Calculated properties

a slab model of the orthorhombic Pca21 HfO2 (101) surface (free-standing, 8 cation layers) (polar axis along c, 1×2 cell, F⁻ adsorption on the positive face and F-for-O substitution on the negative face, 3 of each per 73 Å² cell) was studied in r2SCAN+rVV10 (remark: not checked against measurements; includes the effect of the field from its faces' net charge), where its surface excess stress per side of the slab, parallel to the 5.01 Å cell axis (negative if compressive) equals -0.12 N/m, its excess stress per surface transverse to the 5.01 Å cell edge (positive values tensile) equals 4.08 N/m and its per-face excess shear stress magnitude along the 5.01 Å cell vector equals 1.01 N/m.